Simulation summary

Within a calculation of effective masses (r2SCAN on HSE06's structure, without spin-orbit coupling), tetragonal Zn2BeSe2Br2 (space group P-421m, tetragonal) is found to have an energy separation between the CBM and the opposite-spin conduction band edge of 0.00 eV, a CB to CB+1 separation ΔE at the CBM k-point of 0.69 eV, a minimum energy spacing between the highest and second-highest valence bands near the band edge of 0.00 eV, a hole effective mass in the lightest direction of 0.69 m₀, an abs(Ev↑ − Ev↓) of 0.00 eV and a vertical energy spacing from the valence band edge to the next band below of 0.00 eV.
Within a calculation of effective masses (r2SCAN on HSE06's structure, without spin-orbit coupling), hexagonal SnP2O7 (space group P63/m, hexagonal) is found to have an energy separation between the CBM and the opposite-spin conduction band edge of 0.00 eV, a CB to CB+1 separation ΔE at the CBM k-point of 0.81 eV, a minimum energy spacing between the highest and second-highest valence bands near the band edge of 0.00 eV, a hole effective mass in the lightest direction of 6.79 m₀, a hole effective mass in the heaviest direction of 40.93 m₀ and an abs(Ev↑ − Ev↓) of 0.00 eV.